First-principles data

## CuAcS2 in P2_1/c
r2SCAN meta-GGA results
magnetic moment: 0.00 μB per atom

## B2 AgLa
GGA-PBE results
formation energy: -0.27 eV per atom